{"formula": "YScGeO5", "sg": "C2/c", "xc": "DFT-r2SCAN", "effective mass mn* for electrons 14° away from the a axis [m_e]": 0.45, "electron effective mass me* at 14° from the (001) normal [m_e]": 0.51, "electron effective mass along b [m_e]": 0.54}